Computed values

| Formula | Space group | Theory | Remark | Computed bandgap [eV] |
|---|---|---|---|---|
| In<sub>4</sub>GaP<sub>4</sub>Sb | Imm2, orthorhombic | PBEsol | doubtful: the gap is so narrow that the bands may be crossed or inverted | 0.04 |